Computed values

cubic gallium(III) arsenide in F-43m, No. 216, Si substituting for Ga at the As core of a 90° Shockley partial, Burgers vector 1/6⟨112⟩, line along ⟨110⟩, glide plane (111), core structure: glide set, with the double-period reconstruction, one defect per 16.0 Å of line by r2SCAN (remark: not checked against measurements; includes the potential of a charged line, which depends on the cell) => charge transition level ε(+1/-1) at the dislocation core, relative to the bulk VBM 0.39 eV, charge transition level ε(-1/-2) at the dislocation core, relative to the bulk VBM 0.46 eV, charge transition level ε(-2/-3) at the dislocation core, relative to the bulk VBM 0.74 eV
hexagonal gallium(III) nitride in P6_3mc, No. 186, substitutional H on the N site at a perfect basal ⟨a⟩ screw dislocation, Burgers vector 1/3⟨11-20⟩, line along ⟨11-20⟩, core structure: shuffle set, in the middle of a six-membered ring, one defect per 12.7 Å of line by r2SCAN (remark: not checked against measurements) => charge transition level ε(+2/0) at the dislocation core, relative to the bulk VBM 1.23 eV, ε(+2/0) − E_VBM in the bulk 1.71 eV
hexagonal carborundum in P6_3mc, No. 186, Cu_Si at the Si core of the basal-plane 90° Shockley partial dislocation, 4H polytype, Burgers vector 1/3⟨1-100⟩, line along ⟨11-20⟩, glide plane (0001), core structure: glide set, with the double-period reconstruction, one defect per 12.3 Å of line by r2SCAN (remark: not checked against measurements) => charge transition level ε(+1/0) at the dislocation core, relative to the bulk VBM 0.66 eV, charge transition level ε(0/-1) at the dislocation core, relative to the bulk VBM 1.30 eV, ε(+1/0) − E_VBM in the bulk 0.02 eV, ε(0/-1) − E_VBM in the bulk 0.97 eV, ε(-1/-2) − E_VBM in the bulk 1.63 eV, ε(-2/-3) − E_VBM in the bulk 2.35 eV
Si in Fd-3m, interstitial Ta at the 90° Shockley partial, Burgers vector 1/6⟨112⟩, line along ⟨110⟩, glide plane (111), core structure: glide set, with the double-period reconstruction, one defect per 15.4 Å of line by r2SCAN (remark: not checked against measurements) => charge transition level ε(+1/0) at the dislocation core, relative to the bulk VBM 0.24 eV, ε(+2/+1) − E_VBM in the bulk 0.13 eV, ε(+1/0) − E_VBM in the bulk 0.27 eV, ε(0/-1) − E_VBM in the bulk 0.65 eV